compound  symmetry  system  method  result
Ru3ZnGaAl  P4mm  -  r2SCAN  total magnetic moment per atom 0.0 Bohr magnetons per atom
Sc5Co2Bi  P4/mmm  -  r2SCAN+rVV10  compression modulus 76 GPa
R-3m NaHoS2(10-14) on F-43m AlP(110)  -  -  r2SCAN+rVV10  work of separation (WoS) 0.850 J/m^2; shortest interatomic distance across the interface 2.42 Å; interface dipole potential -1.95 eV
LuBO3  P3_1  -  r2SCAN  E_form -3.2 eV/atom
orthorhombic K2S3(110) covered by cubic SrF2(111)  -  -  r2SCAN+rVV10 with HSE06 band edges  E_v(SrF2) - E_v(K2S3) -4.90 eV; E_c(SrF2) - E_c(K2S3) 1.80 eV
Ta3CoB5(11-23) surface  R32  non-spin-polarized  r2SCAN  γ_surf 2.8 J/m^2
Tl3Ga5O12  Cm  -  an estimate of the branch point (r2SCAN+rVV10)  branch-point energy E_BP above the valence-band edge 2.55 eV
cubic GaAs(100)/cubic BeSe(100) stack  -  -  r2SCAN+rVV10  work of separation (WoS) 0.684 J/m^2; shortest interatomic distance across the interface 2.16 Å; interface dipole potential -0.539 eV
cubic Li2Te(110)/cubic Mg2Sn(110) stack, coincidence cell 3  -  -  r2SCAN+rVV10  work of separation (WoS) 1.06 J/m^2; shortest interatomic distance across the interface 2.81 Å; interface dipole potential -0.761 eV
Sn0.125Ge0.875/Ge0.40625Si0.59375 interface on Si0.59Ge0.41(001)  -  -  HSE06 + SOC  E_c(Ge0.40625Si0.59375) - E_c(Sn0.125Ge0.875) -0.160 eV; E_v(Sn0.125Ge0.875) - E_v(Ge0.40625Si0.59375) 0.873 eV; computed energy gap of Ge0.40625Si0.59375 0.978 eV
Os(0001)/HfO2(101) (tetragonal zirconia structure) stack  -  -  r2SCAN+rVV10  interface spacing 2.07 Å
Re(0001) on TiC(110) (rock salt structure)  -  -  r2SCAN+rVV10  interface spacing 1.41 Å